Simulation summary

Crystal & Space group & System & Method & Remark & Result \\
\hline
Mg₃Pb & P6₃/mmc & - & PBE & doubtful: it includes the strain energy of another functional's geometry & E_form 0.00 eV per atom \\
MnMoAs2Cl2 & Cm & - & optB88-vdW & - & total magnetic moment per atom 0.42 μ_B/atom \\
BaSrZr₂O₆ & Amm2 & +1.5% uniaxial strain along [010] & PBE0@PBE & - & calculated smallest direct gap 6.118 eV \\
Ni₆GeSi₂ & P6̄2m & - & r²SCAN & doubtful: it includes the strain energy of another functional's geometry & E_form -0.42 eV per atom \\
VAl₃O₆ & R3 & +2% biaxial strain in the (0001) plane, other dimensions held & PBE & - & total magnetic moment per atom 0.20 μ_B/atom \\
ZrMg₃ & Pm3̄m & - & LDA & - & DOS near E_F (about ±0.2 eV) 0.919 states/eV per atom; Fermi velocity averaged over the Fermi surface 3.426 10⁵ m/s \\
Pb₃CdSn₂S₆ & Cmmm & +0.75% biaxial strain in the (100) plane & PBEsol & - & calculated band gap 0.00 eV \\
Sn₄Se₅Te₃ & P3m1 & - & PBE+D3(BJ) & - & E_form -0.15 eV per atom \\